DFT results

Task: estimate the PET-OMat-S (machine-learned potential) result for Cu₃Ir(100) (No. 129) (6.7 Å film).
Answer: surface energy 1.98 J/m2

Q: What does DFT-LDA give for the (0001) surface of In2Te (P-3m1) (5.5 Å film)?
A: The surface energy is 0.48 J/m2.

Q: What does DFT-LDA give for Cl₄CsCu₂Tl(100) (No. 23) (11.1 Å film) (remark: doubtful: it includes the strain energy of another functional's geometry)?
A: The surface energy is 0.16 J/m2.

Task: estimate the DFT (PBEsol) result for inverse Heusler CoGaMn₂(110) (No. 216) (6.0 Å film) (remark: doubtful).
Answer: surface energy 2.61 J/m2

Task: estimate the HSE06 hybrid DFT result for Au₄RhY₅(110) (No. 123) (10.0 Å film) (remark: doubtful: it includes the strain energy of another functional's geometry).
Answer: surface energy 1.03 J/m2

Task: estimate the PET-OMat-S (machine-learned potential) result for AlNbTiW(110) (No. 99) (11.5 Å film).
Answer: surface energy 2.20 J/m2

Q: What does r2SCAN meta-GGA give for BiNiTe(112̄0) (No. 156) (16.0 Å film)?
A: The surface energy is 0.64 J/m2.

Task: estimate the PET-MAD-S 1.6 (machine-learned potential) result for CHf₄N(110) (No. 109) (8.0 Å film).
Answer: surface energy 2.71 J/m2

Task: estimate the r2SCAN meta-GGA result for Nb₁₁W(001) (No. 71) (9.8 Å film).
Answer: surface energy 2.46 J/m2

Task: estimate the SCAN+rVV10 result for InSSeZr(112̄0) (No. 160) (3.6 Å film) (remark: doubtful: it includes the strain energy of another functional's geometry).
Answer: surface energy 0.58 J/m2

Task: estimate the optPBE-vdW result for Hf₂Si₂W(100) (No. 127) (13.2 Å film) (remark: doubtful: it includes the strain energy of another functional's geometry).
Answer: surface energy 2.56 J/m2

Q: What does PET-OMat-S (machine-learned potential) give for Co₆NiTi₅(001) (No. 71) (5.9 Å film)?
A: The surface energy is 2.12 J/m2.

Task: estimate the HSE06 hybrid DFT result for MoTa₃(001) (No. 51) (9.2 Å film) (remark: doubtful: it includes the strain energy of another functional's geometry).
Answer: surface energy 2.73 J/m2

Q: What does r2SCAN meta-GGA give for Be₂P₂Ra(100) (No. 139) (9.4 Å film)?
A: The surface energy is 0.88 J/m2.

Q: What does r2SCAN meta-GGA give for Co₂Ga₂Sn(0001) (No. 164) (9.7 Å film)?
A: The surface energy is 1.57 J/m2.

Task: estimate the WC result for Ag₆Cu(112̄0) (No. 166) (7.1 Å film) (remark: doubtful: it includes the strain energy of another functional's geometry).
Answer: surface energy 1.37 J/m2

Task: estimate the PET-MAD-S 1.6 (machine-learned potential) result for Ca₄SnZn₃(101̄0) (No. 166) (7.5 Å film).
Answer: surface energy 0.82 J/m2

Task: estimate the r2SCAN meta-GGA result for NbSnTi₂(110) (No. 63) (10.4 Å film).
Answer: surface energy 1.60 J/m2

Q: What does r2SCAN meta-GGA give for AlCa₆Zn(100) (No. 139) (7.9 Å film)?
A: The surface energy is 0.60 J/m2.

Task: estimate the DFT-LDA result for the (11-20) surface of Ru2RhCoAl4 (R3m) (4.2 Å film) (remark: doubtful: it includes the strain energy of another functional's geometry).
Answer: surface energy 2.66 J/m2

Task: estimate the DFT (PBEsol) result for Al₃Y₃Zn₂(010) (No. 63) (10.5 Å film).
Answer: surface energy 1.08 J/m2

Q: What does r2SCAN+SOC give for P₂W(100) (No. 36) (9.5 Å film) (remark: doubtful: it includes the strain energy of another functional's geometry)?
A: The surface energy is 2.53 J/m2.

Q: What does WC give for CuFePd₃(001) (No. 63) (7.7 Å film) (remark: doubtful: it includes the strain energy of another functional's geometry)?
A: The surface energy is 1.98 J/m2.

Task: estimate the HSE06 hybrid DFT result for MoZr₅(110) (No. 123) (9.3 Å film) (remark: doubtful: it includes the strain energy of another functional's geometry).
Answer: surface energy 1.52 J/m2